First-principles data

[DD-PBE0 on HSE06 geometries] HfO2 (Pca21), Sc on Hf's site next to Ti on Hf's site, charge 0, spin 1/2, about C1 symmetry, nucleus: O with 3 Hf at 2.13 to 2.21 Å and 1 Ti at 2.28 Å, 2.61 Å from the atom with the most spin (remark: a lower, rearranged state exists; the electron may be partly the host's own): isotropic ¹⁷O hyperfine coupling a = -8.84 MHz, axial ¹⁷O hyperfine coupling b (A∥ = a + 2b) = -6.90 MHz, quadrupole coupling eQVzz/h of ¹⁷O = -2.44 MHz, net spin on the atom (in its Voronoi cell) = 0.038 electrons
[DD-PBE0 on HSE06 geometries] theta-Al₂O₃, V_{Al}–Hf_{Al} complex, charge 0, spin 1, on the Al site with 4 O at a mean 1.77 Å and the Al site with 4 O at a mean 1.77 Å, about Cs symmetry, nucleus: O with 3 Al at 1.77 to 1.89 Å, 2.49 Å from the atom with the most spin, mean of 2 alike (remark: the ground state is unsure): isotropic ¹⁷O hyperfine coupling a = -12.9 MHz, axial ¹⁷O hyperfine coupling b (A∥ = a + 2b) = -7.29 MHz, quadrupole coupling eQVzz/h of ¹⁷O = 2.23 MHz, net spin on the atom (in its Voronoi cell) = 0.079 electrons
[PBEsol on HSE06 geometries] m-ZrO₂, point defect Cr_{Zr}, charge -1, spin 3/2, about C1 symmetry, nucleus: O with 1 Cr at 1.93 Å and 2 Zr at 2.02 to 2.14 Å, 1.93 Å from the atom with the most spin: isotropic ¹⁷O hyperfine coupling a = 3.23 MHz, axial ¹⁷O hyperfine coupling b (A∥ = a + 2b) = 1.83 MHz, quadrupole coupling eQVzz/h of ¹⁷O = -1.90 MHz, net spin on the atom (in its Voronoi cell) = 0.035 electrons
[r2SCAN on HSE06 geometries] ordered Hf₀.₅Zr₀.₅O₂ (Pc), V_{O}–Si_{Hf} complex, polar orthorhombic phase, Hf and Zr in alternate (001) planes, charge +1, spin 1/2, on the O site with 2 Hf and 2 Zr at a mean 2.19 Å, about C1 symmetry, nucleus: O with 2 Zr at 2.05 to 2.10 Å and 1 Hf at 2.14 Å, 5.09 Å from the atom with the most spin (remark: this charge is never the stable one; in a test radical the isotropic part was over 25% off the all-electron value): isotropic ¹⁷O hyperfine coupling a = -9.60 MHz, axial ¹⁷O hyperfine coupling b (A∥ = a + 2b) = -2.15 MHz